With WC, we obtain for neutral antisite Ag on the Sc sublattice (AgSc) (next to 6 Ag, 4 Mg and 4 Sc) in Mg2Sc3Ag3 (No. 2) (supercell of 32 atoms) a D(E) averaged from about 0.4 eV below to about 0.4 eV above EF of 0.806 states/eV per atom. Calculations on Sc2ZrCoCu2Al3 (No. 38) with SG4 yield a theoretical energy band gap of 0.00 eV. With HSE06, we obtain for Zr4TaN4 (No. 87) a D(E) averaged from about 0.4 eV below to about 0.4 eV above EF of 0.243 states/eV per atom. With LDA, we obtain for the MgRhCoSi(110) surface (No. 216) (film 6.2 angstroms in thickness) (remark: doubtful: it includes the strain energy of another functional's geometry) a surface energy σ of 1.76 J m⁻². With HSE06, we obtain for La5Ag4Zn (No. 123) a D(E) averaged from about 0.4 eV below to about 0.4 eV above EF of 0.760 states/eV per atom. Calculations on the LaIrSb(10-10) surface (No. 189) (film 12.9 angstroms in thickness) with r2SCAN yield a surface energy σ of 0.89 J m⁻². Calculations on ScZrRu2 (No. 225) with PBEsol yield a D(E) averaged from about 0.2 eV below to about 0.2 eV above EF of 0.418 states/eV per atom and an average Fermi velocity of 6.757 10⁵ m/s. With vdW-DF2, we obtain for Ir substituting for Ag in φ-AgIn2 (I4/mcm) (1 in 8) a D(E) averaged from about 0.4 eV below to about 0.4 eV above EF of 0.402 states/eV per atom. Calculations on substitutional Ir on the Ti site (IrTi) in tausonite (SrTiO3) (1/8 substitution) with PBE0 (remark: doubtful) yield a theoretical largest energy gap near the Fermi level of 1.630 eV. Experimentally, undoped SrTiO3 (cubic perovskite, Pm-3m) has a band gap of 3.2 eV. With PBEsol, we obtain for Mg3Au2In (Pmc21) (remark: without LO-TO splitting) a highest phonon wavenumber at q = 0 (without LO–TO splitting) of 270 1/cm. Calculations on substitutional Ge on the Sn site (GeSn) in MgGa2SnN4 (No. 121) (1/4 substitution) with PBEsol yield a substitution energy E_sub of -0.96 eV. Calculations on an isolated sheet of ordered W0.5Mo0.5S2 (No. 35) (3-layer) with BEEF-vdW yield an ionization energy of 5.64 eV. With HSE06, we obtain for a neutral Ge vacancy (site 2 of 2) in BaIr4Ge6 (I-42m) (33-atom cell, from the pure elements) (remark: doubtful: it includes the strain energy of another functional's geometry) an energy of formation of 1.17 eV. Calculations on C15 TaCo2 (Fd-3m) with r2SCAN yield a unit-cell parameter a of 6.755 angstrom. Measurements on TaCo2 (Fd-3m) find a = 6.761 Å (C15, 298 K). With PBEsol, we obtain for Ti2WRu (P4/mmm) a D(E) averaged from about 0.4 eV below to about 0.4 eV above EF of 0.810 states/eV per atom. With r2SCAN, we obtain for Na substituting for Sr in SrLaPd2As2 (P-3m1) (1 in 4) a substitution energy E_sub of 2.03 eV.